DFT results

Compound & System & Theory & Nearest-neighbour O–Cu spacing (minimum) [angstrom] & Bader-analysis charge state of the oxygen solute (negative = electrons gained) [e] & Solute-induced expansion normal to the boundary (relative to the clean boundary) [angstrom] \\
\hline
O at the grain boundary of a Σ3 (112)[1-10] symmetric tilt bicrystal of fcc Cu & interstitially segregated, 1.6 solute atoms per square nanometre & r2SCAN meta-GGA & 1.95 & -1.11 & 0.20 \\